With PBEsol + dilute-defect thermodynamics, we obtain for orthorhombic rhodium silicide (space group Pnma, orthorhombic) (Rh-rich by 0.2 at.%) (remark: the same calculation in r2SCAN missed its lab check on diffusion in compounds; a lower path may exist) an effective diffusion activation energy, Rh vacancy mechanism, c direction, 300 °C, including vacancy formation and migration of 7.04 eV, an Arrhenius activation energy of Dc for the Rh antisite-vacancy pair at 300 °C, including defect formation and migration of 1.82 eV, an Arrhenius activation energy of Dc for the Si antisite-vacancy pair at 300 °C, including defect formation and migration of 12.13 eV, an effective diffusion activation energy parallel to c at 300 °C, divacancy mechanism, including formation and migration terms of 5.66 eV and an effective activation energy of Rh interstitial diffusion along the c axis at 300 °C (formation + migration) of 3.61 eV.
With r2SCAN+rVV10, we obtain for a surface Hf atom (bonded to 5 O, and to 2 F of the adsorbate; 1.3 Å below the adsorbate-free surface's top heavy atom) beside reacted ClF3 (split into ClF (on O) and 2 × F (on Hf)) on bare monoclinic HfO2(-111) (coverage 0.76 per nm²) (remark: other products may be lower) a shortest Hf–O bond length of 2.00 Å, a maximum bond distance r_max(Hf–O) of 2.23 Å, a minimum Hf–F bond distance to the adsorbed species of 1.99 Å and a d_max(Hf–F_ads) of 2.43 Å.